Calculated properties

At the LDA level, hexagonal AgCs<sub>3</sub>O (space group P6<sub>3</sub>/mmc, #194) (-1% biaxial strain in the (10-10) plane) (remark: doubtful) shows a conduction-band effective mass of 0.54 m_e. As measured, SiO2 (amorphous) has an electron mass of 0.5 m_e (film, tunnelling effective mass, thermally grown thin oxide, Fowler-Nordheim tunnelling). At the GGA-PBEsol level, SiO2 (space group Ama2) shows a conduction-band effective mass of 0.56 m_e. According to LDA, monoclinic ordered Ge<sub>0.5</sub>Si<sub>0.5</sub>O<sub>2</sub> (space group P2<sub>1</sub>, #4) (+3% biaxial strain in the (001) plane, other dimensions held) has a conduction-band effective mass of 0.55 m_e. At the GGA-PBE level, trigonal Hf<sub>2</sub>As<sub>2</sub>S (space group P-3m1, #164) (remark: doubtful: the gap is so narrow that the bands may be inverted) shows a conduction-band effective mass of 0.33 m_e. According to PBE+D3(BJ), gray selenium (Se) (+1.6% biaxial strain in the (0001) plane) has a conduction-band effective mass of 0.12 m_e. According to rev-vdW-DF2, Si2GeO6 (space group C2) (+1.6% biaxial strain in the (001) plane) has a conduction-band effective mass of 0.52 m_e. At the vdW-DF-C09 level, monoclinic InScLa<sub>2</sub>O<sub>6</sub> (space group P2<sub>1</sub>/c, #14) shows a conduction-band effective mass of 0.83 m_e. At the optB88-vdW level, InGaAlP3 (space group Imm2) shows a conduction-band effective mass of 0.14 m_e. According to GGA-PBE, tetragonal InTl<sub>2</sub>SbS<sub>4</sub> (space group P-42m, #111) has a conduction-band effective mass of 0.41 m_e. According to GGA-PBE, rhombohedral perovskite lanthanum gallate (+0.75% uniaxial strain along [0001]) has a conduction-band effective mass of 0.47 m_e. According to GGA-PBEsol, a 2D form of ordered MoSe<sub>1.75</sub>S<sub>0.25</sub> (+1% biaxial strain in its plane) has a conduction-band effective mass of 0.51 m_e. At the GGA-PBE level, GaAlO3 (space group R3) (+2.25% biaxial strain in the (0001) plane) shows a conduction-band effective mass of 0.30 m_e.